Calculated properties

La2O3 with an amorphous structure, reaction La-O + NH3 → La-NH2 + H-O of one molecule with one La-O bond, min. found across such bonds; rev-vdW-DF2 on r²SCAN+rVV10 geometries (remark: the same calculation in r2SCAN+rVV10 missed its lab check on reaction energies; a learned potential made the glass; the search is unsure in glasses with a metal; the attacked bond doesn't fully break); reaction energy (from the free gas and the empty glass, negative if favourable) -0.74 eV
α-cristobalite SiO2(101) with 4.9 F atoms per nm², ligand transfer F* + TiBr4 → Br* + TiFBr3, which hands Br to a top Si atom (originally bonded to 3 O and 1 F), periodic surface cell, 1.63 nm² in area; r²SCAN+rVV10; length of the new Br-Si bond in the product 2.17 Å
amorphous 1:2:1 indium-gallium-zinc oxide, In atom (with a share of the trapped electrons; neighbours O at 2.11, 2.11 and 2.24 Å; nearest metal In at 2.91 Å; 3.6 Å from the defect) at an O vacancy holding one H (charge -1; as H on metal; the missing O was bonded to 1 In and 2 Ga; nearest metals Ga at 1.9 Å, Ga at 1.9 Å, Zn at 3.0 Å, Ga at 3.1 Å and Ga at 3.2 Å); HSE06 on r²SCAN geometries (remark: such values missed their lab check, which had only other elements; a learned potential made the glass; it may ionize in a larger cell; metals trap two of the electrons, and in HSE06 such forms are almost never as stable as charge +1; includes a lasting rearrangement of the glass); quadrupole coupling C_Q of ¹¹⁵In -348 MHz; field-gradient asymmetry η 0.75
cubic Y2O3, complex formed by a substitutional Al impurity at the Y site and a substitutional Zr impurity at the Y site (Al_Y–Zr_Y), net charge 0, electron spin 1/2, host Y sites with 6 bonds to O averaging 2.28 Å and 6 averaging 2.28 Å, symmetry close to C1; DD-PBE0 on HSE06 geometries; net spin on all the Al atoms 0.01 electrons; net spin on all the O atoms 0.38 electrons; net spin on all the Y atoms 0.62 electrons; net spin on all the Zr atoms 0.00 electrons
Si(110) covered with hydrogen except at the reacting site, band of the bend of SiH bonded to two Cl and Ge (the lower in wavenumber of 2 such; one mode per cell) at the reacting site after the step SiHCl3(g) → SiHCl2* + Cl* (at two bonded surface atoms (bare Ge and bare Ge)), computational cell 1.3 nm² in area; r²SCAN+rVV10 (remark: the product may have lower forms); harmonic wavenumber 747 cm-1; harmonic wavenumber with D in place of H 560 cm-1
diffusion of the O vacancy along the Σ13 (510)[001] symmetric tilt grain boundary in rock-salt MgO, q = +2 e; DFT (PBEsol) (remark: the same calculation in r2SCAN missed its lab check; no finite-size charge correction); migration barrier (along [001]) 1.40 eV; migration barrier (along [1-50]) 2.15 eV; migration barrier in the easiest direction minus the bulk's -0.68 eV
In at the Σ7 (321)[-111] STGB of bcc Mo, 1 solute atom per 0.93 nm²; DFT (PBEsol) (remark: the same calculation in r2SCAN missed its lab check); segregation energy from a substitutional site in bulk Mo (negative if bound) (most stable site) -0.91 eV
thermal ALD of Ru on Ru(0001) from Ru(hfac)2(CO)2, then HI, then H2, doses: 10 Pa for 2 s then 100 Pa for 10 s then 100 Pa for 10 s, with 5 s purges, hfac: hexafluoroacetylacetonate; a mean-field microkinetic model on rev-vdW-DF2 (worse than guessing on published processes) (remark: this model missed its lab check; the model has no sink for the precursor's carbon, so any that stays limits growth; no growth of Ru, with solid C favoured; that may be false, as this functional puts deposition too far uphill; not yet steady); net Ru growth per cycle (100 °C) 0.021 atoms/nm²
metal-insulator-metal stack (amorphous Al2O3, Mo(110) electrodes, O excess of 6.2 atoms/nm²), Mo atom (bonded to 1 H at 1.89 Å and 8 Mo at 2.62 to 3.19 Å; bonded to the added H; in the electrode's outer plane) at H on O's site (1.0 Å outside the electrode's outer plane) in a stack; PBEsol ΔSCF on r²SCAN geometries (remark: atoms' shifts narrowly missed their lab check; one small model of the interface; the stack has a lower, rebuilt form); core-level Mo 3d5/2 binding energy (from the Fermi level, calibrated to one measured line) 228.03 eV; core-level Mo 3d binding-energy shift (relative to the mean line inside the electrode without the defect) -0.09 eV; initial-state part of the Mo 3d shift (relative to the mean line inside the electrode without the defect) 0.00 eV; final-state (screening) part of the Mo 3d shift (relative to the mean line inside the electrode without the defect) -0.09 eV
hydroxylated alpha-phase Al2O3 (0001) with 15.3 × 10¹⁴ bridging OH groups per cm², N atom (in a molecule with no bond to the surface; bonded to C and N; accepting 2 H bonds from O) of intact adsorbed 1,2,4-triazole, adsorbed at an areal density of 0.73/nm²; HSE06 ΔSCF on r²SCAN+rVV10 geometries; core-level N 1s binding energy (from the vacuum level of the adsorbate-free surface, calibrated to one measured line) 404.46 eV
gas-phase dissociation SbMe2(NiPr2)⁻ → SbMe(NiPr2) + CH3⁻; ωB97M-V//ωB97X-D3(BJ) (remark: not checked against measurements; the ion is at best metastable); dissociation energy at 0 K 1.80 eV
beta-Ga2O3 (No. 12), complex formed by a substitutional Ca impurity at the Ga site and a substitutional Sn impurity at the Ga site (Ca_Ga–Sn_Ga), charge +1, spin 1/2, on the Ga site with 6 O at a mean 2.00 Å and the Ga site with 6 O at a mean 2.00 Å, about C1 symmetry, nucleus: Ga with 6 O at 1.93 to 2.06 Å, 2.06 Å from the atom with the most spin; r²SCAN on HSE06 geometries (remark: the isotropic part lacks core polarization; in a test radical the isotropic part was over 25% off the all-electron value); isotropic ⁶⁹Ga hyperfine coupling a -44.9 MHz; axial ⁶⁹Ga hyperfine coupling b (A∥ = a + 2b) -0.57 MHz